{"formula": "complex of one oxygen vacancy and 2 hydrogen atoms near the a-HfO2/a-SiO2 interface", "case": "0.8 Å into the amorphous SiO2 from interface 1", "xc": "DFT-HSE06", "remark": "one site in one model; a metastable level; this method missed its lab check", "Fermi level above the amorphous HfO2 VBM at which charge states +2 and +1 have equal formation energy [eV]": 4.71, "Fermi level above the amorphous HfO2 VBM at which charge states +1 and 0 have equal formation energy [eV]": 1.34}
{"formula": "interstitial H near the interface of amorphous HfO2 on amorphous Al2O3", "case": "2.7 Å into the amorphous HfO2 from interface 1, bonded to 1 O at charge +1, bonded to 2 Hf at charge -1", "xc": "TASK", "remark": "one site in one model; a metastable level in HSE06; the H stays a proton, with its electrons on the stack's own atoms; the same calculation in HSE06 missed its lab check", "Fermi level above the amorphous HfO2 VBM at which charge states 0 and -1 have equal formation energy [eV]": 1.27}